Calculated properties

crystal  symmetry  case  method  result
Zr3PdPt2Zn3In3  No. 44  at 20 GPa  vdW-DF2  density of states N(E) averaged over approximately EF ± 0.4 eV 0.374 states/eV per atom
Ce2Co2Si3Ge3  C2  -  DFT-HSE06  density of states N(E) averaged over approximately EF ± 0.4 eV 0.456 states/eV per atom; mixing enthalpy with respect to I4mm CeCoGe3 and I4mm CeCoSi3 5.742 meV per atom